Simulation summary

* YOF (yttrium oxyfluoride) in P-3m1, (0001) slab: band alignment in G0W0 (on r2SCAN's bands) ionisation energy by G0W0 8.19 eV, electron affinity by G0W0 at the most stable face 0.79 eV
* TiTa3Cu2 in P4mm: r²SCAN energy of formation -0.02 eV per atom
* TlScS2(11-20) surface in P63/mmc, against: TiO2: band alignment (HSE06, as a correction to r2SCAN+rVV10) barrier for electrons from rutile TiO2 by HSE06 1.99 eV, barrier for holes from rutile TiO2 by HSE06 -3.93 eV, limiting barrier from rutile TiO2 by HSE06 -3.93 eV
* farringtonite magnesium phosphate: HSE computed band gap 7.16 eV
* CsOsSn4(001) surface in I4/mcm: GGA-PBE surface energy 0.20 J/m²
* Li2CdCl4 in Imma: r2SCAN+rVV10 density 3.02 g/cm³, energy above competing phases 5 meV/atom, cohesive energy 3.23 eV/atom
* Pa2NiGa4Bi2 in I4/mmm: r²SCAN net moment 0.00 μB per atom
* BaIr(11-20) surface in P63/mmc: GGA-PBE surface energy 0.67 J/m²
* HfO2:Zr (2 nm, uncomplexed Zr) on SiO2 (1.6 nm): VASP (PBEsol, Makov-Payne) binding energy 0.000 eV, log10 of the threshold drift in mV -0.676, log10 of the gate leakage in A/cm² -4.15, log10 of the telegraph noise in µV 1.81
* zircon-type erbium orthovanadate: r²SCAN mean surface energy of the equilibrium shape 0.83 J/m², share of the equilibrium shape on its main form of face 63 %, flatness of the equilibrium shape 1, elongation of the equilibrium shape 1.68, sphericity of the equilibrium shape 0.85, formation energy of a 5 nm particle -3.228 eV per atom
* PbAsO3Cl in R-3: a calculation of effective masses (r2SCAN on HSE06+D3's structure, without spin-orbit coupling) hole mass in the lightest direction 1.61 mₑ, hole mass in the heaviest direction 2.50 mₑ, holes' distance to the next band at their edge 0.51 eV, electrons' least distance to the next band, among the states near their edge 1.06 eV, holes' least distance to the next band, among the states near their edge 0.26 eV
* silicon containing 10^20.25 boron atoms per cm³, grown in a 10^−1 bar hydrogen atmosphere at 1200 °C and then heat-treated at 300 °C: VASP (PBEsol) log10 of the holes per cm³ 20.25, supersaturation 0.0106 eV
* Li3YSb2(0001) surface in P-3m1: r2SCAN+rVV10 surface energy 0.61 J/m²
* NaNi3O6 in Cm: r2SCAN+U (remark: the magnetic order is undecided) largest atomic moment 0.91 μB, magnetisation 0.10 T, lead of parallel spins over the best other order 0.0 meV per magnetic atom
* Ge-doped (10^20.4 cm⁻³) BP alloyed with 15% BAs and grown at 725 °C with an anion share of 0.6: our DFT code (r2SCAN) acceptor level 0.0859 eV
* Pb2InI5 in I4/mcm: r2SCAN+rVV10 density 6.53 g/cm³, energy above competing phases 16 meV/atom, cohesive energy 2.68 eV/atom
* Au grown on +2%-strained Pd(100) at 330 K and a deposition rate of 0.03 ML/s: PBE barriers and bonds in kinetic Monte Carlo log10 of the islands per cm² 12.70, seed left bare at 1 ML 2.69 %
* La2Ni2In(041) surface in Cmmm, ISPIN = 1: GGA-PBE surface energy 0.82 J/m²
* LaTbNi2Si4 in Amm2: r²SCAN (remark: 4f moments left out) net moment 0.00 μB per atom
* Ca2IrIn in Fm-3m: GGA-PBE energy of formation -0.23 eV per atom
* SrCa2Si2O7 in I4/mmm: r²SCAN energy of formation -3.10 eV per atom
* BaAgGe in P63/mmc, (10-12) surface: r²SCAN work function 3.32 eV
* Ru: the Ru(0001) surface with 4 N added, structure b5dd9d: r²SCAN energy from the start -0.87 eV
* CuBeBr3 in C2/m: r2SCAN+rVV10 volume 24.2 Å³ per atom
* Al2(SeO3)3 (aluminum selenite) in P63/m: r²SCAN energy of formation -1.69 eV per atom
* surface of H3C–Si–CH2–Si(NH)–OCH3 dimers subjected to a strain of −1%: GGA-PBE strain and crowding energy 1.89 eV per dimer, ionisation energy 3.34 eV
* MoSe2, doped with 10^20.7 cm⁻³ Nb, grown at 1100 °C with anion share 0.72: HSE06 defect energies in mass action (remark: in holes, at the solubility limit) log10 of the doping limit per cm³ 20.94
* NiSe2 in P-1: r2SCAN+rVV10 density 6.32 g/cm³, cohesive energy 3.72 eV/atom, states at Fermi level 0.399 per eV per atom [measured: NiSe2 (pyrite, Pa-3): density = 6.72 g/cm³ (powder, 298 K, pycnometry)]
* SmNi2Ge2(103) surface in I4/mmm: RPBE adsorption energy of H by RPBE 0.08 eV, adsorption energy of N by RPBE 0.23 eV, adsorption energy of H less that of N by RPBE -0.14 eV
* Rb6B16N16Te3 in P312: r²SCAN energy of formation -1.30 eV per atom
* Si2(CN2)N2 in Aea2: r²SCAN net moment 0.00 μB per atom
* LaPaO4 in I41/amd: r²SCAN density 8.56 g/cm³, energy above competing phases 36 meV/atom, cohesive energy 7.56 eV/atom